* TaCl5 adsorbate on the clean (111) surface of iridium, undissociated, 0.98 molecules/nm²: vdW-DF2 length of the shortest adsorbate-to-surface Ta-Ir bond 2.56 angstrom